r²SCAN+rVV10 predicts that a random solid solution of ZnTe₀.₁₁₁Se₀.₈₈₉ in F-43m, no. 216 has a heat of mixing of 8.0 meV/atom, a regular solution parameter Ω of 0.161 eV per shared site, a ρ_calc of 5.40 g/cm3 and a volume in excess of the Vegard's law prediction of 0.0 %.

r²SCAN+rVV10 gives the neutral indium vacancy (V_In) in Ga₂InSb₃ in Cc, no. 9 (indium-rich environment) an E_form of 2.18 eV.

DFT-HSE06 predicts that La on Ca's site in aragonite CaCO3 in Pnma has an E(+1/−1) - E_VBM of 4.33 eV and an E_CBM - E(+1/−1) of 1.89 eV.

DFT-r2SCAN gives the (100) surface plane of Pd₅Sc₄Ca in P4/mmm, no. 123 (terminated by 5 Pd over CaSc₄) a WF of 4.45 eV.

r²SCAN+rVV10 gives the (001) surface plane of GaSbS₃ in Pnma, no. 62 (terminated by S over Sb) a cleavage energy of 23.1 meV/Å² and a mean of the two principal surface stresses (tension positive) of -0.1 N/m.

DFT-HSE06 predicts that the (111) surface of SrS in Pm-3m (ending in half a plane of S over Sr, from the bulk band edges) has an E_vac − E_CBM of 2.08 eV.

DFT-HSE06 predicts that a phosphorus-for-silicon substitution (P_Si) in olivine-type Ca₂SiSe₄ has an E(+1/0) - E_VBM of 2.17 eV, an E_CBM - E(+1/0) of 1.28 eV, an E(0/−1) - E_VBM of 2.39 eV and an E_CBM - E(0/−1) of 1.07 eV.

DFT-HSE06 predicts that N on O's site in KNb3O8 in Cmcm (site 4c at 0 0.28 0.25) has an E(+1/0) - E_VBM of 1.01 eV, an E_CBM - E(+1/0) of 3.12 eV, an E(0/−1) - E_VBM of 1.45 eV and an E_CBM - E(0/−1) of 2.67 eV.

DFT-r2SCAN predicts that C on O's site next to N on O's site in bixbyite In2O3 in Ia-3 (remark: C_O–N_O(+5) may not be converged) has a metastable E(+5/+4) - E_VBM of 0.62 eV.

DFT-r2SCAN gives the (11-20) surface of CuH in P63mc (ending in CuH over CuH, from the bulk band edges) an E_vac − E_CBM of 3.78 eV.

r²SCAN with HSE06 band edges predicts that a praseodymium-for-calcium substitution (Pr_Ca) in double perovskite ScCa₂SbO₆ (Δμ at the growth limit of lowest defect ΔHf) has a formation energy with the Fermi level at midgap of -0.43 eV.

r²SCAN+rVV10 predicts that the (211) surface plane of CsCl-type cesium iodide (terminated by a half-occupied layer of CsI over CsI) has a calculated surface gap of 4.53 eV.

r²SCAN+rVV10 gives PdBa₃ in Cmcm, no. 63 a V/N of 44.8 Å³/atom.

DFT-r2SCAN predicts that the (110) surface plane of Pd₄NiSc₅ in P4/mmm, no. 123 (terminated by Pd4NiSc5 over Pd4NiSc5) has a displacement of surface nickel atoms away from the middle of the slab of -0.38 Å and a displacement of surface palladium atoms away from the middle of the slab of -0.21 Å.

DFT-HSE06 predicts that hydrogen at an interstitial site (Hᵢ) in HgAg₂GeS₄ in Pc, no. 7 has an E(+1/0) - E_VBM of 1.52 eV and an E_CBM - E(+1/0) of 0.01 eV.

DFT-r2SCAN gives the (100) surface plane of RuMnV₂ in P4/mmm, no. 123 (terminated by a half-occupied layer of V over MnRu) a displacement of surface vanadium atoms away from the middle of the slab of -0.08 Å.

DFT-r2SCAN gives Cu as a dilute alloying solute in D022 titanium trialuminide in I4/mmm, no. 139 (remark: it replaces Ti) a dissolution enthalpy under solute-saturated conditions of 0.88 eV and a volume change of the host lattice of -2.8 Å³ per solute atom.

DFT-HSE06 predicts that a fluorine-for-oxygen substitution (F_O) in benitoite-type MgKP₃O₉ (crystallographic site 12l, atomic coordinates 0.07, 0.41, 0.12) has an E(+1/−1) - E_VBM of 4.37 eV and an E_CBM - E(+1/−1) of 2.65 eV.

r²SCAN+rVV10 with HSE06 band edges gives Si vacancy in BiSiTe3 in R-3 (remark: further charges may be stable) a 300 K emission peak width (FWHM) for capture of a VBM hole by the -3 charge state of 0.23 eV.

r²SCAN with HSE06 band edges gives C on O's site in α-ZnP2O6 in C2/c (site 8f at 0.15 0.26 0.19, in the growth that favours it most) a formation energy with the Fermi level at midgap of 4.31 eV.

DFT-HSE06 predicts that the (110) surface of InGa3N4 in P-43m (ending in InGaN2 over N, from the bulk band edges) has an ionization energy of 5.87 eV.

HSE06 on a learned potential's paths gives sulfur vacancy diffusion in bismuthinite (bismuth(III) sulfide) (ion charge: -2, path: the easiest) a migration energy barrier of 0.53 eV.

DFT-r2SCAN gives the (101) surface plane of Zr₈Si in I4/mmm, no. 139 (terminated by a half-occupied layer of Zr₂Si over 3 Zr) an E_surf of 1.80 J/m2.

r²SCAN+U gives the (0001) surface of MnSnF6 in R-3 (ending in half a plane of Mn over 3 F) a mean of the two principal surface stresses (tension positive) of 0.1 N/m.